DFT results

At the rigid-ion Morse (force field) level, MgGeO3 (Cm) (+1% uniaxial strain along [100]) shows an energy relative to the unstrained cell of 0.437 meV/atom and a uniaxial stress, positive in tension of 1.281 GPa.
At the PBE level, ZnSn2GeO4 (Cm) (+1.2% biaxial strain in the (100) plane) shows an energy relative to the unstrained cell of 1.502 meV/atom and a mean in-plane stress, positive in tension of 1.350 GPa.
According to PET-OMat-S+D3(BJ) (machine-learned potential), wurtzite InN (P63mc) (-2.25% biaxial strain in the (0001) plane, other dimensions held) has an energy relative to the unstrained cell of 15.80 meV/atom and a mean in-plane stress, positive in tension of -7.416 GPa.
According to MACE-MPA-0 (machine-learned potential), Co3Rh (Pmm2) (-1.5% [001] uniaxial strain) has an energy relative to the unstrained cell of 2.333 meV/atom and a uniaxial stress, positive in tension of -4.226 GPa.